Simulation summary

Ag2In2TeSe3 [C2] by HSE06 => enthalpy of formation -0.51 eV/atom
Mg3RuNi2In3 [P-62m] by HSE06 => enthalpy of formation -0.10 eV/atom
tetragonal Mg2ZnCdS4 [I-4] by r2SCAN+D3(BJ) (remark: doubtful: it includes the strain energy of another functional's geometry) => enthalpy of formation -1.32 eV/atom
hexagonal Ta2W3N5 [P-6m2] by LDA (remark: doubtful: it includes the strain energy of another functional's geometry) => enthalpy of formation -1.13 eV/atom
monoclinic ZnPbSn2S2Se2 [P2/m] by PET-OMAD-S (machine-learned potential) => enthalpy of formation -0.40 eV/atom
Ti6PtAg [Pm-3] by r2SCAN => enthalpy of formation -0.34 eV/atom
monoclinic CoAuBi3 [P2_1/m] by PET-OMat-S (machine-learned potential) => enthalpy of formation 0.07 eV/atom
tetragonal NaInGeO4 [I-4] by r2SCAN => enthalpy of formation -1.81 eV/atom
trigonal SnPtS4 [P-3m1] by r2SCAN+D3(BJ) => enthalpy of formation -0.53 eV/atom
rhombohedral In2Al2As3P [R3m] by r2SCAN => enthalpy of formation -0.49 eV/atom
monoclinic Mg2C3 [C2/m] by r2SCAN => enthalpy of formation 0.03 eV/atom [measured: Mg2C3 (Pnnm): formation enthalpy = 79.5 kJ/mol (298 K)]
trigonal Ag2SnSTe2 [P3m1] by SG4 => enthalpy of formation -0.12 eV/atom
monoclinic Ba2V2O7 [C2/m] by vdW-DF2 => enthalpy of formation -3.16 eV/atom
triclinic Al2Cl2I3Br [P1] by r2SCAN+D4 (remark: doubtful: it includes the strain energy of another functional's geometry) => enthalpy of formation -1.29 eV/atom
trigonal TiMo3Si2C6 [P3m1] by r2SCAN => enthalpy of formation 0.13 eV/atom
tetragonal CaMg2NAs [P4/mmm] by r2SCAN => enthalpy of formation -1.02 eV/atom